formula, symmetry, method, calculated smallest valence-to-conduction band gap at the same k-point [eV]
ordered Si0.5Ge0.5NF, Cmmm, LDA, 1.704
YScGaN3, P3m1, GW (G0W0@PBEsol), 2.685